Compound; System; Theory; Remark; Defect level (+2/0) above E_V of 4H-SiC [eV]
interstitial C near the SiO2/4H-SiC interfaces on both polar faces (model 3); depth 5.0 Å in a-SiO2 from interface 2 with the C face (000-1) of 4H-SiC, bonding 1O+1Si (charge +2) and 1O+2Si (charge -2); HISS; "one site in one model; includes a wider rearrangement of the stack; not converged with the cell's size; the same calculation in HSE06 missed its lab check"; 0.48